Simulation summary

According to r2SCAN+rVV10, In1 Na2 O8 P2 Rb1 (P-3) has an enthalpy of formation of -2.42 eV/atom.

According to r²SCAN, Hf4Zr3SbO16 (P1) has an enthalpy of formation of -3.43 eV/atom.